With r2SCAN+rVV10, we obtain for the (011) surface plane of C₁₆H₁₄FeN₆S₄ (P-1, No. 2) (S-terminated, with C, H, HS, H, N, C, C₂H, H, N and C₄H beneath, from the bulk band edges) an electron affinity of 3.87 eV.
With HSE06, we obtain for the (010) surface plane of RuPS (P2₁/c, No. 14) (PS-terminated, with 2 Ru beneath, from the bulk band edges) an electron affinity of 4.48 eV.
Calculations on the (001) surface plane of SrTi₂O₅ (C2, No. 5) (terminated by a half-occupied layer of Sr, with O beneath, from the bulk band edges) with r²SCAN yield an electron affinity of 2.31 eV.
Calculations on the (100) surface of MgZrN2 (I41/amd) (ending in MgZrN2 over MgZrN2, from the bulk band edges) with r²SCAN yield an electron affinity of 3.23 eV.
With r²SCAN, we obtain for the (110) surface plane of ordered Mg₀.₅Zn₀.₅SiP₂ (I-4, No. 82) (P-terminated, with ZnSi beneath, from the bulk band edges) an electron affinity of 4.30 eV.
Calculations on the (10-11) surface plane of yttrium oxide carbodiimide (P6₃/mmc, No. 194) (O-terminated, with N beneath, from the bulk band edges) with HSE06 yield an electron affinity of 2.01 eV.
Calculations on the (100) surface plane of Ba₄B₂ON₄ (Cmce, No. 64) (Ba-terminated, with BN₂ beneath, from the bulk band edges) with HSE06 yield an electron affinity of -0.49 eV.
With r2SCAN+rVV10, we obtain for the (110) surface plane of tetragonal thallium monosulfide (I4/mcm, No. 140) (terminated by a half-occupied layer of Tl, with S beneath, from the bulk band edges) an electron affinity of 3.91 eV.
Calculations on the (001) surface plane of Li₄Sr₃Si₂N₆ (C2/m, No. 12) (terminated by a half-occupied layer of Sr, with 2 Li beneath, from the bulk band edges) with HSE06 yield an electron affinity of -0.82 eV.
With r2SCAN+rVV10, we obtain for the (101) surface plane of LaSeCl (Pnma, No. 62) (Cl-terminated, with La beneath, from the bulk band edges) an electron affinity of 4.08 eV.
Calculations on the (110) surface of marcasite-type RuTe2 (Pnnm) (ending in Te over Te and 2 Ru, from the bulk band edges) with HSE06 yield an electron affinity of 3.98 eV.
With HSE06, we obtain for the (20-1) surface plane of Ag₃P₁₁ (Cm, No. 8) (terminated by 2 P, with P and Ag beneath, from the bulk band edges) an electron affinity of 3.87 eV.
Calculations on the (100) surface plane of Ba₅ZrN₄F₂ (Amm2, No. 38) (terminated by a half-occupied layer of BaF₂, with Ba₂N beneath, from the bulk band edges) with HSE06 yield an electron affinity of 0.30 eV.
With HSE06, we obtain for the (100) surface plane of Ba₂Y₂O₅ (C2/m, No. 12) (O-terminated, with Ba beneath, from the bulk band edges) an electron affinity of -0.21 eV.
Calculations on the (130) surface plane of Y₂MnS₄ (Cmc2₁, No. 36) (S-terminated, with Y and S beneath, from the bulk band edges) with HSE06 yield an electron affinity of 3.37 eV.
With HSE06, we obtain for the (110) surface plane of ordered Hg₀.₇₅Zn₀.₂₅S (P-43m, No. 215) (terminated by a half-occupied layer of Hg, with S beneath, from the bulk band edges) an electron affinity of 6.08 eV.
With r²SCAN, we obtain for the (110) surface plane of magnesium cobalt sulfide (Fd-3m, No. 227) (MgCoS₂-terminated, with S beneath, from the bulk band edges) an electron affinity of 4.51 eV.
With r²SCAN, we obtain for the (10-1) surface plane of Sr₃Si₄P₆ (P2₁/m, No. 11) (SrSi-terminated, with 2 P beneath, from the bulk band edges) an electron affinity of 2.22 eV.
With HSE06, we obtain for the (100) surface plane of ordered Ba₀.₅Ca₀.₅SnO₃ (Pmn2₁, No. 31) (BaCaO₂-terminated, with O beneath, from the bulk band edges) an electron affinity of 1.77 eV.
Calculations on the (110) surface of Na3SbO3 (I-43m) (ending in Na over O and Sb, from the bulk band edges) with r²SCAN yield an electron affinity of 1.02 eV.
With r²SCAN, we obtain for the (001) surface plane of weberite-type Pr₃NbO₇ (terminated by 2 O, with PrNb beneath, from the bulk band edges) (remark: 4f levels left out) an electron affinity of 2.77 eV.
With r²SCAN, we obtain for the (110) surface plane of Ca₂CrN₃ (P-1, No. 2) (Ca-terminated, with N beneath, from the bulk band edges) an electron affinity of 0.91 eV.
Calculations on the (100) surface plane of ordered ZnSe₀.₂₅S₀.₇₅ (P-43m, No. 215) (terminated by a half-occupied layer of Zn, with SeS beneath, from the bulk band edges) with r²SCAN yield an electron affinity of 3.35 eV.
With HSE06, we obtain for the (21-34) surface plane of Bi₃InO₆ (R-3, No. 148) (O-terminated, with O and Bi₂O beneath, from the bulk band edges) an electron affinity of 2.18 eV.
With r²SCAN, we obtain for the (010) surface plane of Ca₂HfS₄ (Cmmm, No. 65) (HfS₂-terminated, with S beneath, from the bulk band edges) an electron affinity of 4.64 eV.
With HSE06, we obtain for the (001) surface of AgHg2InS4 (I-42m) (ending in half a plane of Hg over 2 S, from the bulk band edges) an electron affinity of 5.02 eV.
With r2SCAN+rVV10, we obtain for the (20-3) surface plane of tin oxalate (C2/c, No. 15) (O-terminated, with C beneath, from the bulk band edges) an electron affinity of 3.72 eV.
With r²SCAN, we obtain for the (001) surface plane of Mg₂Ta₂O₇ (P-1, No. 2) (O-terminated, with O and Ta beneath, from the bulk band edges) an electron affinity of 3.66 eV.
With HSE06, we obtain for the (001) surface plane of Ag₂HgGeS₄ (I-42m, No. 121) (terminated by a half-occupied layer of Ag, with 2 S beneath, from the bulk band edges) an electron affinity of 4.43 eV.
Calculations on the (0001) surface plane of CaRu₂O₆ (P-31m, No. 162) (terminated by a half-occupied layer of Ca, with 3 O beneath, from the bulk band edges) with HSE06 yield an electron affinity of 5.31 eV.
Calculations on the (100) surface of GeSi3 (P-4m2) (ending in half a plane of Si over GeSi, from the bulk band edges) with HSE06 yield an electron affinity of 4.55 eV.
With HSE06, we obtain for the (10-11) surface plane of La₃SnO₆ (R-3, No. 148) (terminated by a half-occupied layer of Sn, with O beneath, from the bulk band edges) an electron affinity of 0.92 eV.